Simulation summary

zinc-blende GaP (F-43m), Cd on Ga's site next to Mg on Ga's site
functional: HSE06
net magnetic moment of the defect with charge 0: 0 μB
net magnetic moment of the defect with charge -1: 1 μB
net magnetic moment of the defect with charge -2: 0 μB